Computed values

tetragonal VZr<sub>3</sub>Ti<sub>4</sub>Ge<sub>4</sub> (I-42m, #121) was studied in HSE12s+SOC, where its atomic volume equals 17.5 A^3/atom.

Within PET-OMAD-S (machine-learned potential), cubic AlAuZr (F-43m, #216) is found to have a bulk modulus B<sub>0</sub> of 131 GPa.